{"compound": "MoSeTe", "space_group": "Pmn2₁", "method": "PET-OMat-S (machine-learned potential)", "shear modulus (Hill average) [GPa]": 59.60, "Young's modulus (Hill average) [GPa]": 147.4, "Poisson's ratio (Hill average)": 0.236, "longitudinal speed of sound in a polycrystal [km/s]": 4.742, "transverse speed of sound in a polycrystal [km/s]": 2.787, "elastic Debye temperature [K]": 329.1}
{"compound": "HfZr2Pt4Sb4", "space_group": "I-42m", "method": "PET-OMAD-S (machine-learned potential)", "volume [Å³/atom]": 23}
{"compound": "Mo7Co", "space_group": "R-3m", "method": "PBEsol", "remark": "not the ground state", "volume [Å³/atom]": 15}
{"compound": "Mn6BGe2", "space_group": "P-62m", "method": "PBEsol", "formation energy [eV/atom]": -0.2}
{"compound": "BrCN", "space_group": "R3m", "method": "AFQMC", "cohesive energy [eV/atom]": 4.104}
{"compound": "HfMoSi₄Zr₂", "space_group": "Pmmm", "method": "PBEsol", "remark": "without LO-TO splitting", "highest zone-center phonon frequency [cm-1]": 377}
{"compound": "Y2FeC2", "space_group": "C2/m", "system": "+1.5% biaxial strain in the (001) plane", "method": "PBEsol", "lattice constant a [Å]": 10.93, "lattice constant b [Å]": 5.045, "lattice constant c [Å]": 6.553, "density [g/cm³]": 5.558, "mean distance to the nearest neighbour [Å]": 2.070, "shortest distance from C to its first shell of neighbours [Å]": 1.849}
{"compound": "N₂Sc₃Y", "space_group": "P6₃/mmc", "method": "r²SCAN", "density [g/cm³]": 4.120, "mean distance to the nearest neighbour [Å]": 2.396, "lattice constant a [Å]": 3.245, "lattice constant c [Å]": 22.25, "mean distance from the Y site to its 12 nearest neighbours [Å]": 3.418}
{"compound": "AlCa₂Cu₃Sn₄", "space_group": "P4̄m2", "method": "TM", "remark": "doubtful: it includes the strain energy of another functional's geometry", "formation energy [eV/atom]": -0.3}
{"compound": "CuGeLa", "space_group": "P6̄m2", "system": "(0001) biaxial strain, ε = +1.5%", "method": "HSE06", "lowest optical phonon at the zone centre (negative if imaginary) [cm⁻¹]": 91.13}
{"compound": "Ti2NbCu12", "space_group": "I4/m", "method": "HSE06", "volume [Å³/atom]": 13}
{"compound": "Al₃As₂Sb", "space_group": "P3̄m1", "system": "P3m1-type order, 17% pairs of dissimilar atoms", "method": "TM", "formation energy [eV/atom]": -0.1}
{"compound": "AgCu₄Sn", "space_group": "C2", "method": "MACE-MPA-0 (machine-learned potential)", "volume [Å³/atom]": 15}
{"compound": "Rb4NaI5", "space_group": "Immm", "method": "PBEsol", "volume [Å³/atom]": 45}
{"compound": "FeMn", "space_group": "P6mm", "method": "MEAM (force field)", "volume [Å³/atom]": 12}
{"compound": "Ga3AlPAs3", "space_group": "P3m1", "system": "+2% biaxial strain in the (10-10) plane, other dimensions held", "method": "r²SCAN", "mean distance to the nearest neighbour [Å]": 2.441, "shortest distance from P to its first shell of neighbours [Å]": 2.411, "longest distance from P to its first shell of neighbours [Å]": 2.441}